Calculated properties

the NbB2/InAlAs2(001) metal-semiconductor junction was studied in r2SCAN, where its specific interface energy γi equals 1.49 J/m2.

Within r2SCAN+rVV10 with HSE06 band edges, P21/m Y2S3(10-1) on Pm-3m SrTiO3(100) is found to have a band offset VBM(Y2S3) − VBM(SrTiO3) of 1.83 eV and a band offset CBM(Y2S3) − CBM(SrTiO3) of 0.833 eV.

Within r2SCAN+rVV10, a Sn(100) [I41/amd]/Cr2AlC(0001) [P63/mmc] stack, fit 2 is found to have a work of separation of 3.27 J/m2, a d_min (film–substrate) of 2.60 Å and a CPD of -0.509 eV.

the Ti5Se4(100) [I4/m]/GaAs(110) [F-43m] contact was studied in r2SCAN+rVV10 with HSE06 band edges (remark: this method failed a lab check: a barrier's change between two metals on one substrate), where its ΦBn equals 0.766 eV and its ΦBp equals 0.540 eV.

monolayer SnS2 on Pt(111) was studied in r2SCAN+rVV10 with HSE06 band edges (remark: this method failed a lab check: a barrier's change between two contacts, against spectra), where its ΦBn equals 0.306 eV and its ΦBp equals 2.16 eV.

a HfN(100) [Fm-3m]/Sr2NI(10-11) [R-3m] stack was studied in r2SCAN+rVV10, where its d_min (film–substrate) equals 2.98 Å and its interfacial dipole shift equals -0.807 eV.

a Ge(110) [Fd-3m]/CdP2(100) [Pna21] stack was studied in r2SCAN+rVV10 with HSE06 band edges, where its band offset VBM(Ge) − VBM(CdP2) equals 1.13 eV and its band offset CBM(Ge) − CBM(CdP2) equals -0.321 eV.

Within r2SCAN, Mn4FeGa in C2/m is found to have a volume of 13.3 Å³ per atom.

a MgPd(100) [Pm-3m]/ThS2(001) [Pnma] stack, fit 4 was studied in r2SCAN+rVV10, where its d_min (film–substrate) equals 2.37 Å and its interfacial dipole shift equals 0.509 eV.

a PbF2(110) [Fm-3m]/AlSb(110) [F-43m] stack was studied in r2SCAN+rVV10, where its work of separation equals 1.26 J/m2, its d_min (film–substrate) equals 1.74 Å and its interfacial dipole shift equals -1.23 eV.

a NiAl(110) [Pm-3m]/Rb2Se(110) [Fm-3m] stack was studied in r2SCAN+rVV10, where its d_min (film–substrate) equals 2.51 Å and its interfacial dipole shift equals 2.44 eV.

Within r2SCAN+rVV10, Fm-3m SrS(100) on I4/mmm Sr2ZnN2(001) is found to have a work of separation of 0.476 J/m2, a d_min (film–substrate) of 2.64 Å and an interfacial dipole shift of 0.663 eV.